DFT results

When phosphorus-site antimony (site 1 of 2) in Al3 As2 P1 (Pm, no. 6) (on 1 of 8 sublattice sites) is calculated with M06-SX, the calculated largest gap near EF is 2.096 eV and the calculated occupied-unoccupied gap is 2.096 eV. When tellurium-site sulfur in Ag2 Fr1 K1 Te2 (P-3m1, no. 164) (on 1 of 8 sublattice sites) is calculated with HISS, the calculated largest gap near EF is 1.448 eV and the calculated occupied-unoccupied gap is 1.448 eV.